First-principles data

Cs2AgCuF8 (Immm) was studied in r²SCAN+rVV10, where its shear elastic modulus equals 14 GPa and its Young modulus equals 35 GPa.
Cs2ScGaBr6 (Fm-3m) was studied in HSE06 hybrid DFT, where its calculated band gap Eg equals 3.34 eV.
Within DFT (PBE), YAsSe (Pnma) is found to have a net magnetic moment μ of 0.00 μB/atom.
Within r2SCAN meta-GGA, RbKMn2As2 (P4mm) is found to have a net magnetic moment μ of 0.00 μB/atom.